Simulation summary

[r²SCAN] Ba2SnSe3F2 (Pnma): density = 5.35 g/cm³, energy above competing phases = -50 meV/atom, cohesive energy = 4.49 eV/atom
[r²SCAN] Ga3AlN4 (Cm): density = 5.43 g/cm³, energy above competing phases = 4 meV/atom, cohesive energy = 4.78 eV/atom
[r²SCAN] cubic TiC: density = 4.91 g/cm³, energy above competing phases = -48 meV/atom, cohesive energy = 7.13 eV/atom, states at Fermi level = 0.12 per eV per atom [experimental value: density 4.92 g/cm³ (298 K), cohesive energy 7.15 eV per atom (NaCl type)]
[r²SCAN] CoGa3 (P42/mnm): density = 7.28 g/cm³, energy above competing phases = -31 meV/atom, cohesive energy = 3.50 eV/atom, states at Fermi level = 0.20 per eV per atom
[r²SCAN] Sr3Ni6Si2P4 (Immm): density = 5.31 g/cm³, energy above competing phases = 63 meV/atom, cohesive energy = 4.53 eV/atom, states at Fermi level = 0.55 per eV per atom
[r²SCAN+rVV10] Mg3Te2Se (Cmc21): density = 3.66 g/cm³, energy above competing phases = 13 meV/atom, cohesive energy = 3.36 eV/atom
[r²SCAN] ZrVO4 (I41/a): density = 5.35 g/cm³, energy above competing phases = 36 meV/atom, cohesive energy = 6.77 eV/atom
[r²SCAN] MgZnPtO4 (Imma): density = 7.53 g/cm³, energy above competing phases = -25 meV/atom, cohesive energy = 4.54 eV/atom
[r²SCAN] CaGe3 (I4/mmm): density = 5.15 g/cm³, energy above competing phases = 164 meV/atom, cohesive energy = 3.69 eV/atom, states at Fermi level = 0.37 per eV per atom
[r²SCAN] Ti2GaGe3 (Amm2): density = 6.69 g/cm³, energy above competing phases = 4 meV/atom, cohesive energy = 4.43 eV/atom, states at Fermi level = 0.31 per eV per atom
[r²SCAN+rVV10] Zn3Te2Se (Cc): density = 5.61 g/cm³, energy above competing phases = 13 meV/atom, cohesive energy = 2.73 eV/atom
[r²SCAN] Na2Ba2In (P4/mbm): density = 3.57 g/cm³, energy above competing phases = 163 meV/atom, cohesive energy = 1.82 eV/atom, states at Fermi level = 0.99 per eV per atom